* SiOCH, modeled as methylated amorphous SiO2 with 2.8 Si-CH3 and 1.4 OH per nm², reaction O-H* + Mo(NMe2)4 → O-Mo(NMe2)3* + HNMe2 (Mo(NMe2)4 = tetrakis(dimethylamido)molybdenum), 1.45 nm² of surface per supercell: ωB97M-V//r2SCAN+rVV10 (remark: r2SCAN+rVV10 missed its lab check on barriers; one patch of a glass that a learned potential made; the slab may have a lower form) barrier height measured from the adsorbed state 0.12 eV, TS energy relative to separated reactants -0.80 eV
* otherwise H-covered Si(001)-2×1, reaction NH3(g) → NH2* + H* (dissociative adsorption) at the two atoms of one dimer (bare Si and bare Si), 2.36 nm² cell: HSE06-D3(BJ)//r2SCAN+rVV10 with a ωB97M-V cluster correction (remark: r2SCAN+rVV10 missed its lab check on barriers) ΔE‡ (from the adsorbed state) 1.03 eV, transition state energy with respect to the isolated reactants -0.43 eV, energy barrier of the reverse step 2.07 eV